Simulation summary

formula; space group; system; theory; remark; result
(2×2)-O_fcc/Ir(111) at θ_O = 0.25; -; "surface Ir atom (bonded to O and 9 Ir, and to O of the adsorbate; 1.1 Å below the adsorbate-free surface's top heavy atom; one of 2 alike) beside reacted H2O2 (split into 2 × OH (on Ir)), coverage 0.98 per nm²"; r2SCAN+rVV10; other products may be lower; "bond length d(Ir-O) 2.04 Å; shortest Ir–Ir bond length 2.57 Å; length of the longest iridium–iridium bond 2.92 Å; Ir(surface)-O(adsorbate) bond distance 2.08 Å"
a-InGaZnO₄ (cooling rate 270 K/ps); -; "O atom (bonded to 2 In, 1 Ga and 1 Zn; 3.73 Å from the defect) at interstitial H (charge +1; as a hydroxyl; nearest metals Ga at 2.3 Å, Zn at 2.5 Å, Zn at 2.6 Å, Ga at 2.6 Å and Zn at 2.8 Å)"; r2SCAN; "not checked against measurements; a learned potential made the glass; includes a lasting rearrangement of the glass; without the cell's charged background, about 0.2 eV higher per unit of positive charge; with the core hole its sign may differ"; "initial-state O 1s core-level binding energy shift relative to the O average in the defect-free film -0.15 eV; initial-state O 1s core-level shift (CLS) from the same atom's binding energy in the pristine structure 0.02 eV"
the gas-phase dissociation C5F10O⁺ → (CF3)2CFCO + CF3⁺; -; parent molecule: perfluoro(3-methyl-2-butanone); ωB97M-V//ωB97X-D3(BJ); not checked against measurements; fragmentation energy at 0 K 1.26 eV
clean molybdenum (110) surface; -; "reaction Mo(PhEt)2 → C16H19Mo* + H* (by C-H scission; Mo(PhEt)2 = bis(ethylbenzene)molybdenum) at a full inhibitor layer of ethanol (bound by EtOH → C2H5O* + ½ H2; 5.9 per nm²), less one molecule per cell,, 1.54 nm² cell, gas at 10 Pa"; transition-state theory on optB88-vdW//r2SCAN+rVV10; "not checked against measurements; an unconfirmed saddle; the inhibitors move aside, over an unknown barrier; the reference layer relaxed to a lower form; with estimated vibrations"; "activation energy for reaction out of the adsorbed state from the Arrhenius equation at 250 °C 0.91 eV; base-10 logarithm of the unimolecular rate constant from the adsorbed state in s⁻¹ at 250 °C 3.7; lg(k_rev/s⁻¹), T = 250 °C 2.3; log10 of the reactive sticking probability at 250 °C -6.9"
hydrogen-terminated Si(001)-2×1 surface, in-plane strain −1.5% (positive = tensile); -; reaction SiH2(g) + H* → SiH3* (insertion in a surface bond) at a surface Si atom, 2.29 nm² cell; ωB97M-V//r2SCAN+rVV10 with a CCSD(T) cluster correction; "not checked against measurements; a structure isn't fully relaxed"; reaction energy ΔE, separated reactants → product -2.74 eV
CH4 adsorbed on Si-terminated ZrSi2(021) (axes c < a < b); -; -; detailed balance with unit sticking on r2SCAN+rVV10//rev-vdW-DF2; the same calculation in rev-vdW-DF2 missed its lab check on binding energies; "log10 of the desorption rate constant in s⁻¹ at 200 °C 11.3; log10 of the desorption rate constant in s⁻¹ at 300 °C 11.3; log10 of the desorption rate constant in s⁻¹ at 400 °C 11.3"
gaseous ZnEt2(NH3); -; name: amminediethylzinc; ωB97X-D3(BJ); -; zero-point energy 4.527 eV
clean InP(110) surface; -; "N atom (in C6H18HfN3; bonded to 2 C and Hf, and to In of the surface) of the adsorbed product of the step Hf(NMe2)4 → Hf(NMe2)3* + NMe2*, coverage 0.68 per nm²"; PBEsol ΔSCF on r2SCAN+rVV10 geometries; "not checked against measurements; the product may have lower forms"; shift of the nitrogen 1s binding energy from that of nitrogen bonded to 2 C and one Hf in tetrakis(dimethylamino)hafnium vapour 0.59 eV
Al₃Sc; Pm-3m; interstitial N (Nᵢ), under 1 bar each of NH3 and H2, if no compound forms; PBEsol on rescaled r2SCAN geometries; "not checked against measurements; beyond the dilute limit, so only a formal value"; "log₁₀ ceq (dissolved N atoms per host atom, T = 100 °C) -1.2; log₁₀ ceq (dissolved N atoms per host atom, T = 400 °C) -0.1; log₁₀ ceq (dissolved N atoms per host atom, T = 800 °C) 0.6"
Pb₂ZrTiO₆; R3m; Mo on the Pb site (Mo_Pb), on the 3a site with 9 O neighbours at a mean 2.77 Å; r2SCAN; "a lower state may be missing; the spin is unsure"; "no. of unpaired e⁻ (charge -3) 1; no. of unpaired e⁻ (charge -4) 0.0; Mo site-projected magnetic moment inside the PAW augmentation sphere, defect charge +3 0.86 Bohr magnetons; Mo site-projected magnetic moment inside the PAW augmentation sphere, defect charge +2 1.69 Bohr magnetons; Mo site-projected magnetic moment inside the PAW augmentation sphere, defect charge +1 2.49 Bohr magnetons; Mo site-projected magnetic moment inside the PAW augmentation sphere, defect charge -1 2.51 Bohr magnetons"
adatom of rhodium on B20 RhSi(100) with both Rh and Si in the outermost layer; -; ideal cut, lowest-energy termination; PBEsol + transition-state theory with r2SCAN vibrations; "the same calculation in r2SCAN missed its lab check on pure metals' adatoms; a lower path may exist"; "log10 of the defect diffusion coefficient in cm²/s at 300 °C along the slower of two orthogonal surface directions -16.3; log₁₀[δs Ds/(cm³ s⁻¹)] for surface mass transport at T = 100 °C along the slower of two perpendicular surface axes, stoichiometric bulk composition -50.1; log₁₀[δs Ds/(cm³ s⁻¹)] for surface mass transport at T = 300 °C along the slower of two perpendicular surface axes, stoichiometric bulk composition -36.1; log₁₀[δs Ds/(cm³ s⁻¹)] for surface mass transport at T = 400 °C along the slower of two perpendicular surface axes, stoichiometric bulk composition -32.3"
pair of neutral O and Cl atoms in vacuum; -; lowest electronic state found, classical scattering by the repulsive part of the potential, by centre-of-mass energy; scalar-relativistic PBE0; not checked against measurements; "momentum transfer cross-section σmt at a collision energy of 100 eV 2.01 Å²; momentum transfer cross-section σmt at a collision energy of 300 eV 1.19 Å²; momentum transfer cross-section σmt at a collision energy of 1000 eV 0.505 Å²; momentum transfer cross-section σmt at a collision energy of 3000 eV 0.200 Å²"
pair of neutral Sc and Bi atoms in vacuum; -; lowest electronic state found, relative to the separate atoms; scalar-relativistic Hartree-Fock; "not checked against measurements; lacks spin-orbit coupling, which matters here"; "pair interaction energy at an interatomic distance of 1.8 Å 11.95 eV; pair interaction energy at an interatomic distance of 2 Å 5.983 eV; pair interaction energy at an interatomic distance of 2.2 Å 2.852 eV; pair interaction energy at an interatomic distance of 2.4 Å 1.245 eV"
CH₂N_ad → CH₂_ad + N_ad on Al-terminated γ-TiAl (110); -; -; r2SCAN+rVV10//rev-vdW-DF2; "the same calculation in rev-vdW-DF2 missed its lab check; the slab's lower magnetic state isn't used"; activation barrier relative to the adsorbed reactant 1.29 eV
the gas-phase dissociative electron attachment e⁻ + Ru(CO)2(CNMe) → Ru(CO)2 + CNMe⁻ (as loosely held pieces); -; CNMe: methyl isocyanide; B2GP-PLYP-D3(BJ)//ωB97X-D3(BJ); not checked against measurements; thermodynamic threshold energy at 0 K 2.19 eV
a C dangling bond (backed by three Si) near the interface of SiO2 on 4H-SiC(11-20); -; 0.9 Å into the 4H-SiC from interface 2; HSE06; "one site in one model; this method failed its lab check"; disproportionation energy U_eff for 2 D^q → D^(q+1) + D^(q−1), q = 0 2.05 eV
(CH₃)₃CN adsorbed on the Si-terminated TaSi₂(10-12) surface; -; -; RPBE//rev-vdW-DF2; the same calculation in rev-vdW-DF2 missed its lab check; ΔE_form with CH₄, NH₃ and H₂ gases as the energy reference 3.50 eV
Y-doped tetragonal (P42/nmc) Hf₀.₅Zr₀.₅O₂ with Y on 6.25% of cation sites and compensating vacancies on 1.56% of O sites; -; clamped to the polar phase's (111) plane at -3% biaxial strain, in its own lowest orientation, one quasi-random Hf15Zr15Y2O63 cell; r2SCAN+rVV10; "this method missed its lab check; the tetragonal cell is distorted, and is tetragonal only on average"; "mean static relative permittivity at constant strain 20.7; static permittivity normal to the film at fixed strain, with its fourfold axis at about 55° to the film's normal 18.0; smallest principal value of εr^S (static) 15.9; intermediate principal clamped static permittivity ε^S 20.1; largest principal static εr at constant strain 25.9"
OH-terminated amorphous HfO₂ (6.7 OH nm⁻²); -; reaction O-H* + BuCN → O-(BuCN·H)* (BuCN = pentanenitrile), 1.19 nm² cell; HSE06-D3(BJ)//r2SCAN+rVV10; "not checked against measurements; one patch of a glass that a learned potential made"; energy of the adsorbed products relative to the separated reactants -1.34 eV
reaction Me-amd* + O* → CH3NC(CH3)NCH2* + OH* on Ni(111); -; Me-amd: N,N'-dimethylacetamidinate; rev-vdW-DF2; this method missed its lab check; ETS − EIS, with the reactants adsorbed separately as the initial state 1.16 eV
Ti₂N; P4₂/mnm; diffusion of interstitial Ru; r2SCAN; "not checked against measurements; a lower, disordered structure isn't counted"; "diffusion barrier along [001] 0.23 eV; migration barrier in all three dimensions 2.13 eV; transition-state solution energy of Ru, highest saddle, vs. elemental bulk Ru 4.59 eV"
PtSbS; P2₁3; r2SCAN structure; r2SCAN+SOC + Boltzmann transport with a constant mean free path; "the same calculation in r2SCAN missed its lab check; the mean Hall coefficient's sign depends on the scattering that is assumed"; ordinary low-field Hall coefficient RH at 295 K (negative for electrons) 3.96 ×10⁻¹⁰ m³/C
TiSi₂; Cmcm; hydrogen trapped by the titanium vacancy, H next to 2 Si and 2 Ti, including the vacancy's formation, H taken from H2 gas, removed Ti referred to the pure element; r2SCAN+rVV10 on rescaled r2SCAN geometries; not checked against measurements; "solution energy without ZPE correction 3.75 eV; impurity solution energy after r2SCAN zero-point correction 3.78 eV"
Cu(110) under 1.5% of biaxial compression; -; -; PBEsol; -; work function φ 4.43 eV
the reaction CH3C(CH2)NH2* → CH3C(CH)NH2* + H* on Co(0001); -; -; rev-vdW-DF2; -; "C-H separation at the saddle point for the dissociating bond 1.63 Å; ν‡ (magnitude of the imaginary frequency, fixed slab) 809 1/cm; net charge on the adsorbate at the saddle point (Bader partitioning) -0.43 e; ZPE correction to Ea,fwd -0.14 eV"
hydroxylated monoclinic ZrO₂(-111) with 4.5 bridging OH/nm²; -; "reaction O-H* + O-HfCl3* → (O)2HfCl2* + HCl (later ligand exchange; following O-H* + HfCl4 → O-HfCl3* + HCl; the grafted Hf is bonded to two O and one OH of the surface), 1.33 nm² cell"; ωB97M-V//r2SCAN+rVV10; "r2SCAN+rVV10 missed its lab check on barriers; the saddle may be that of another motion"; "activation energy barrier (Ea) 1.70 eV; energy barrier of the reverse surface reaction, from adsorbed products -0.02 eV; effective energy barrier including the desorption step (largest climb from any state to any later state) 2.27 eV"
gas-phase dissociative attachment (e + Ru(C₂H₄)(CO) → CO + Ru(C₂H₄)⁻); -; -; B2GP-PLYP-D3(BJ)//ωB97X-D3(BJ); "not checked against measurements; a ground state's spin is unsure"; thermodynamic threshold energy at 0 K 1.97 eV
acetylacetone (enol) adsorbed on β-Si3N4(0001) with 6.0 NH2 and 6.0 NH per nm²; -; coverage 0.67 per nm², intact; ωB97M-V//r2SCAN+rVV10; "not checked against measurements; at best metastable, as a reacted form is lower in r2SCAN+rVV10"; adsorption energy, negative when adsorption is favourable -0.57 eV
the aqueous cleavage of the Si-N bond of Si(NH2)3-NH2 (a cluster model of silicon nitride) by F⁻ with NH4⁺; -; 3 further explicit waters, etchant at 1 mol/L, its parts already together, associative path; B3LYP-D4/C-PCM; "this method missed its lab check; ωB97M-V's Si-N barriers are far below those from measured etch rates"; free energy difference at 25 °C between the two points that fix the ωB97M-V barrier (upper minus lower) 50.7 kJ mol⁻¹
Si(nPr)Cl3 adsorbed on hydroxylated anatase TiO2(001), with 4.7 terminal OH per nm²; -; coverage 0.78 per nm², intact; r2SCAN+rVV10; the real surface's reconstruction is left out; "surface deformation energy 2.25 eV; adsorbate deformation energy 2.94 eV; ΔE_int of the deformed adsorbate and slab -6.01 eV; ΔEc,nl on adsorption (nonlocal dispersion term) -0.66 eV"
gas-phase dissociative electron attachment e⁻ + Ru(allyl)Br(CO)3 → RuBr(CO)3⁻ + allyl; -; -; ωB97M-V//ωB97X-D3(BJ); not checked against measurements; thermodynamic threshold energy at 0 K -0.05 eV
the gas-phase ion-pair formation e⁻ + GeMe(NH2)3 → Ge(NH2)3⁺ + CH3⁻ + e⁻; -; -; r2SCAN-D4//ωB97X-D3(BJ); not checked against measurements; thermodynamic threshold energy at 0 K 9.32 eV